DFT results

Compound & Symmetry & System & Functional & Remark & Result \\
\hline
a free-standing (111) film of 5 cation layers cut from polar orthorhombic (Pca21) ZrO2 & - & polar axis c, with 5 H2O taken up on each face per 46 Å² cell & LDA on r2SCAN+rVV10 geometries & the same calculation in r2SCAN+rVV10 missed its lab check; includes the effect of the field from its faces' net charge & [E(slab + n H2O) − E(bare slab) − n E(H2O)]/n -1.442 eV \\
gas-phase reaction ZnCl(NEt2) → Zn(NEt2) + Cl & - & - & CCSD(T)//PBE0-D3(BJ) & - & enthalpy of bond dissociation at 298 K 455.7 kJ/mol \\
third transition state in the aqueous cleavage of the Si-Si bond of Si(SiH3)2(OH)-SiH3 (a cluster model of silicon) by water (helped by NH3) & - & 3 further explicit waters, etchant at 1 mol/L, associative path; at this point: H transfer & B3LYP-D4/C-PCM & - & interatomic distance r(Si-Si) for the bond to the departing group 4.002 Å; imaginary-mode frequency ν_i (magnitude) 1003 cm-1 \\
amorphous 2:1:3 indium-gallium-zinc oxide & - & O atom (bonded to 1 In, 1 Ga and 2 Zn at 1.86 to 2.20 Å) (the lower in coupling of 2 such), defect-free, quenched sample 2 & LAK on r2SCAN geometries & such values missed their lab check; a learned potential made the glass & ¹⁷O quadrupolar coupling constant C_Q -2.46 MHz \\
loss of one H atom from adsorbed CH3N(CH2)CH2 to the surface, forming CH3N(CH)CH2* and H*, on Al-terminated RuAl(100) & - & - & harmonic transition-state theory on optB88-vdW//rev-vdW-DF2 & the same calculation in rev-vdW-DF2 missed its lab check on barriers & log10 of the forward rate constant in s⁻¹ at 200 °C 2.3; log10 of the forward rate constant in s⁻¹ at 300 °C 4.3; log10 of the forward rate constant in s⁻¹ at 400 °C 5.8; log10 of the backward rate constant in site⁻¹ s⁻¹ at 300 °C and unit coverages 8.8 \\
wurtzite AlN co-doped with Ca (8.33% of cation sites) and Si (8.33% of cation sites) & - & (0001) film at 0% biaxial strain, one quasi-random Al40Ca4Si4N48 cell, uniform polarization reversal through the layered hexagonal structure & r2SCAN+rVV10 & this method missed its lab check; real films switch at far lower fields & ideal coercive field from the steepest point of the switching energy profile, forward 41.1 MV/cm; intrinsic coercive field from max. dE/dP along the path, backward switching 41.8 MV/cm \\
an adlayer of CO on Si-terminated NiSi2(111) & - & 1.15 nm² cell & r2SCAN+rVV10//rev-vdW-DF2 & not checked against measurements; at best metastable in rev-vdW-DF2 & integral adsorption energy per adsorbate at 7.8 nm⁻² (negative if bound) -0.38 eV; integral adsorption energy per adsorbate at 9.5 nm⁻² (negative if bound) -0.37 eV \\
amorphous SiO2 with 4.1 OH per 100 Å² of surface & - & reaction Ru(tmm)(CO)3 → Ru(tmm)(CO)2* + CO (Ru(tmm)(CO)3 = tricarbonyl(trimethylenemethane)ruthenium) at a full inhibitor layer of butyltrihydroxysilane (bound by Si(nBu)(OH)3 + H* → SiC4H11O2* + H2O; 2.8 per nm²), less one molecule per cell,, 1.45 nm² cell, gas at 10 Pa & transition-state theory on rev-vdW-DF2//r2SCAN+rVV10 & not checked against measurements; one patch of a glass that a learned potential made; the slab has a lower form; with estimated vibrations & log10 of the site-normalized net reaction rate in s⁻¹ at 150 °C, with competing channels neglected -17.3; log10 of the site-normalized net reaction rate in s⁻¹ at 250 °C, with competing channels neglected -14.3; log10 of the site-normalized net reaction rate in s⁻¹ at 350 °C, with competing channels neglected -12.3 \\
amorphous oxide of In and Zn in the atomic ratio 1:3 & - & O atom (bonded to 1 In and 3 Zn at 1.91 to 2.16 Å) (the highest in coupling of 3 such), defect-free, quenched sample 4 & HSE06 on r2SCAN geometries & such values missed their lab check; a learned potential made the glass & ¹⁷O quadrupolar coupling constant C_Q 3.02 MHz \\
reactant complex of the gas-phase protolysis MoO2Cl2 + CH3CH(CH3)OH → MoO2(CH3CH(CH3)O)Cl + HCl & - & singlet & ωB97X-D3(BJ) & - & Mo–Cl separation for the bond that undergoes scission in the reaction 2.34 Å; Mayer bond order of the Mo–Cl bond broken in the reaction 0.88; H–O separation for the bond that undergoes scission in the reaction 0.97 Å; Mayer bond order of the H–O bond broken in the reaction 0.93; d(Mo–O) for the bond formed by the reaction 2.27 Å; Mo-O MBO (bond formed on reaction) 0.30 \\
single arsenic atom substituted into the rhodium lattice 1.2 Å beneath the (110) face & - & As relaxes off the site & rev-vdW-DF2 & this method missed its lab check on pure metals & formation energy of substitutional As at the Rh site relative to AsH3(g) − 3/2 H2(g) and Rh(s) -1.97 eV; E_segr from a like site at 5.2 Å depth to this site (negative if exothermic) -1.03 eV \\
reaction NbCp(CO)4(g) + 2 SiH4(g) → NbSi2(s) + 5/2 C2H2(g) + 4 CO(g) + 4 H2(g) & - & - & optB88-vdW//rev-vdW-DF2 & this method missed its lab check, putting depositions too far uphill & ZPE-uncorrected reaction energy (electronic energies only) 7.52 eV; Gibbs free energy change at 200 °C for gaseous reactants and products each at 1 bar 2.03 eV; Gibbs free energy change at 300 °C for gaseous reactants and products each at 1 bar 1.01 eV; Gibbs free energy change at 400 °C for gaseous reactants and products each at 1 bar -0.03 eV \\
interstitial C at the metastable form of the coincidence interface of C54 TiSi2(001) with N-terminated wurtzite AlN(000-1) & - & one solute atom per 0.79 nm², matched at 4:9 surface cells, rotated by 0.1°, AlN strained by 2.5% and 1.9%, with a the shortest axis and c the longest & DFT (r2SCAN) & this method missed its lab check; an idealized interface, with no sites tried inside the AlN; the clean interface may be only metastable; the fracture surfaces are metastable; may not be fully relaxed; the conductor would break within itself first; includes a transfer of charge that parted faces wouldn't have & Rice-Wang strengthening energy per solute atom (positive = strengthening, negative = embrittling), solute remaining on the AlN surface -0.88 eV; ΔW_sep/A, solute on the AlN fracture surface -0.18 J m⁻² \\
H scission step SiHOC(CH3)(CHC(CH3)(O))* → SiOC(CH3)(CHC(CH3)(O))* + H* on the (211) facet of Ir & - & - & rev-vdW-DF2 & this method missed its lab check & forward activation barrier from the adsorbed reactant 0.80 eV \\
anosovite-type Ta3N5 & - & interstitial W, with the pure elements as reservoirs & r2SCAN with HSE06 band edges & a lower state may be missing; an unsure finite-size correction; not checked against measurements & ΔH_f (E_F = E_VBM + E_g/2) -0.20 eV; preferred defect charge q with the electron chemical potential at mid-gap 6 e \\
amorphous InGaZnO4 of low density (5.24 g/cm³) & - & Zn atom (bonded to 5 O; 3.34 Å from the defect) at interstitial H (charge -1; as H on metal; nearest metals Zn at 1.8 Å, In at 1.9 Å, Zn at 2.7 Å, Ga at 2.7 Å and In at 2.8 Å) & HSE06 on r2SCAN geometries & such values missed their lab check; a learned potential made the glass; usually not the lowest form at this charge; includes a lasting rearrangement of the glass & nuclear quadrupole coupling constant C_Q of ⁶⁷Zn 18.3 MHz \\
amorphous 2:1:1 indium-gallium-zinc oxide & - & Ga atom (bonded to 4 O; 3.82 Å from the defect) at an O vacancy holding two H (charge +2; as one H on metal and a hydroxyl; the missing O was bonded to 2 In and 2 Zn; nearest metals Zn at 1.9 Å, In at 2.2 Å, In at 2.2 Å, Zn at 2.6 Å and Zn at 3.5 Å) & DFT (r2SCAN) & such values missed their lab check; a learned potential made the glass; the sign means little, as η is near 1 & ⁷¹Ga quadrupole coupling constant (C_Q) 19.6 MHz; η_Q 0.98 \\
gas-phase reaction MoOCl4 + Si(OSiH3)3 → MoOCl3 + SiCl(OSiH3)3 & - & second reactant: a molecular model of an E′ centre, which is a threefold Si with an unpaired electron; surface modeled: silica & CCSD(T)//ωB97X-D3(BJ) & not checked against measurements & H(products) − H(reactants) at 298 K -303.3 kJ/mol \\
amorphous TiO2 with 4.1 OH per 100 Å² of surface & - & Hf(NO3)4 adsorbed, 1.46 nm² cell & ωB97M-V//r2SCAN+rVV10 & not checked against measurements; one patch of a glass that a learned potential made & molecular adsorption energy (negative if bound) -1.85 eV \\
Pt migration along the Σ5 (310)[001] symmetric tilt grain boundary in fcc Cu & - & - & DFT (PBEsol) & the same calculation in r2SCAN missed its lab check & diffusion activation energy along [001], including any defect formation 1.41 eV; diffusion activation energy along [1-30], including any defect formation 1.55 eV; activation energy in the easiest direction minus the bulk value -1.01 eV; activation energy in the easiest direction minus the bulk value, plus the segregation energy -1.39 eV \\
diamond cubic Si & Fd-3m & In on Si's site next to interstitial O, charge 0, spin 1/2, about Cs symmetry, nucleus: Si with 4 Si at 2.35 to 2.36 Å, 5.82 Å from the atom with the most spin & hybrid DFT (HSE06) & the isotropic part lacks core polarization & ²⁹Si HFC A_xx (principal value of smallest magnitude) -12.1 MHz; intermediate-magnitude principal value of the ²⁹Si hyperfine tensor -13.6 MHz; largest-magnitude principal value of the ²⁹Si hyperfine tensor -28.4 MHz \\
freestanding ZnO thin film with (0001) orientation and 2 cation layers derived from the wurtzite structure (P63mc) & - & 2×2 cell, with 2 × (OH⁻ added on the positive face and H⁺ added on the negative face) per 36 Å² cell & r2SCAN+rVV10 & the same calculation in HSE06 missed its lab check; sensitive to the arrangement of H; the k-mesh can miss a band edge & bulk-referenced ionization potential of the positively polarized surface 4.25 eV; depth of the bulk valence band maximum below the vacuum level of the negative polar face 5.24 eV \\
electron-impact cracking of SnCl3I gas to SnCl2I⁺ + Cl + 2e⁻ & - & - & CCSD(T)//ωB97X-D3(BJ) & not checked against measurements & thermodynamic energy threshold E_thr at 0 K 11.76 eV \\
one Mo atom filling a single Sc vacancy 2.6 Å beneath the Al/Sc-terminated (111) facet of Al3Sc & - & - & rev-vdW-DF2 & run without spin, though it may be magnetic & height of the molybdenum atom over the uppermost atoms of the pristine surface -2.83 Å; off-site displacement of Mo 0.24 Å; minimum Mo–Al interatomic distance 2.69 Å; Bader charge on Mo -1.37 e; largest shift in a host atom's position 0.14 Å \\
AlI2 adsorbate on Al-terminated γ-TiAl (110) & - & - & rev-vdW-DF2 & this method missed its lab check & formation energy relative to Al(s), HI(g) and H2(g) -3.61 eV \\
(Ca, W)-codoped t-Hf0.5Zr0.5O2 (P42/nmc) with dopants on 6.25% and 6.25% of cation sites, respectively & - & stress-free, one quasi-random Hf14Zr14Ca2W2O64 cell & r2SCAN+rVV10 & not checked against measurements; the tetragonal cell is distorted, and is tetragonal only on average & average high-frequency dielectric constant ε_∞ 4.91 \\
amorphous Ga-Zn oxide (Ga:Zn = 1:2) & - & Zn atom (bonded to 3 O; to 4 O without the defect; 2.43 Å from the defect) at an O vacancy holding one H (charge +1; as H on metal; the missing O was bonded to 1 Ga and 3 Zn; nearest metals Ga at 1.8 Å, Zn at 1.9 Å, Zn at 2.4 Å, Zn at 3.0 Å and Zn at 3.2 Å) & DFT (r2SCAN) & not checked against measurements; a learned potential made the glass; without the cell's charged background, about 0.2 eV higher per unit of positive charge; with the core hole its sign may differ & initial-state chemical shift of the Zn 1s binding energy from its mean in the defect-free film 0.47 eV; Zn 1s BE shift (initial state only, same atom, defective minus pristine) 0.52 eV \\
cubic NiAl & Pm-3m, cubic & Mo in solid solution, rich limits set by the pure elements or spontaneous vacancies, ignoring other compounds & PBEsol on r2SCAN geometries & the same calculation in r2SCAN missed its lab check & Q (V_Al mechanism, equilibrium, Ni-rich, from the most stable site) 2.87 eV; Al-rich equilibrium activation enthalpy of diffusion via V_Al, with its most stable site as the zero of energy 5.20 eV \\
amorphous In-Ga-Zn oxide (In:Ga:Zn = 1:3:2) & - & In atom (bonded to 6 O; 2.82 Å from the defect) at an O vacancy holding two H (charge +2; as one H on metal and a hydroxyl; the missing O was bonded to 1 In, 1 Ga and 2 Zn; nearest metals Ga at 1.7 Å, Zn at 2.1 Å, Zn at 2.3 Å, In at 2.8 Å and Ga at 3.5 Å) & HSE06 on r2SCAN geometries & such values missed their lab check, which had only other elements; a learned potential made the glass & C_Q (e²qQ/h) of ¹¹⁵In 393 MHz \\
CH2NH/CoSi(100) with mixed Co/Si termination & - & - & rev-vdW-DF2 & - & vibrational zero-point energy change accompanying adsorption 0.1 eV; net Bader charge of the adsorbate -0.61 e; ΔΦ (after minus before adsorption) at one adsorbate per 1.17 nm² -0.43 eV; wavenumber of the stiffest harmonic adsorbate mode 3348 cm-1 \\
loss of one H atom from adsorbed CHNH2 to the surface, forming CHNH* and H*, on Si-terminated TaSi2(10-12) & - & - & rev-vdW-DF2 & this method missed its lab check; the surface itself rearranges & forward activation barrier from the adsorbed reactant 0.99 eV \\
Cu(acac)2 adsorbed on Al-terminated θ-CuAl2(001) precovered with 2.7 CH3CH(CH2)CH3 per nm² & - & 1.83 nm² cell, acac: acetylacetonate & rev-vdW-DF2 & the surface itself rearranges; it may split as it lands; the search may have missed a lower arrangement of the layer & minimum Cu(ads)-Cu(surf) bond distance 2.40 Å; shortest Cu–Al bond length between adsorbate and surface 2.45 Å; shortest C–Al bond length between adsorbate and surface 2.11 Å; shortest O–Al bond length between adsorbate and surface 1.79 Å; maximum C-C bond length within the adsorbate 1.54 Å; longest C-O bond length in the adsorbate 1.50 Å \\